| formula | space group | case | experimental value | theory | remark | result |
|---|---|---|---|---|---|---|
| CsNaI2 | P4/nmm | - | - | DFT (r2SCAN) | doubtful: two programs disagree under PBEsol | effective mass of electrons 0.34 m_e |
| CoSnCl5F | P1 | - | - | r2SCAN+rVV10 | - | net spin moment 0.38 Bohr magnetons per atom |
| AuPd2Sn | P4/mmm | - | - | PBEsol+DMFT | - | largest long-lived d-shell local moment in the paramagnetic state 0.018 μ_B; maximum instantaneous local moment of a d shell 0.663 μ_B; quasi-particle mass in units of the bare band mass 1.020 |
| B3As2Sb | I-4m2 | under 2.5 GPa | - | DFT (r2SCAN) | - | wavenumber of the lowest-lying optical phonon at the Brillouin zone centre (negative if imaginary) 139.7 cm-1; isotropic average of the lattice thermal conductivity tensor at 300 K 327.8 W/(m·K); lattice contribution to the thermal conductivity normal to the c axis at 300 K 399.5 W/(m·K); directionally averaged lattice thermal conductivity at 300 K without isotope scattering 407.1 W/(m·K) |
| CaCdGe | P4/nmm | lattice parameters set to CaMgGe values | - | DFT (r2SCAN) | - | density of states within about 0.2 eV of the Fermi energy 0.160 states/eV per atom |
| Rb2MoI4Br2 | I4/mmm | - | - | AM05 | - | calculated band gap 0.00 eV |
| GaNbO4 | F-43m | +0.75% uniaxial strain along [110] | - | N12 | without LO-TO splitting | highest Γ-point phonon frequency 1017 cm-1 |
| CuAl | P4/mmm | - | CuAl (C2/m): band gap = 0 eV (metallic, no gap) | DFT-PBEsol | - | calculated band gap 0.00 eV |